Computed values

DD-r2SCANH run on boron oxyfluoride (BOF) [Pca2₁] finished: calculated E_gap = 14.64 eV